formula, space group, functional, ħω_p [eV], Fermi-surface rms average of v_F [×10⁵ m/s], ρ_0λ product [×10⁻¹⁶ Ω m²], "ħω_p,min [eV]", plasma frequency along the direction where it is highest [eV], product of bulk resistivity and mean free path (ρ_0λ) along the optimal axis [×10⁻¹⁶ Ω m²]
In₃Ag₂Y₂, "C2/m, #12", DFT-r2SCAN, 3.70, 5.55, 21.0, 3.22, 4.07, 17.7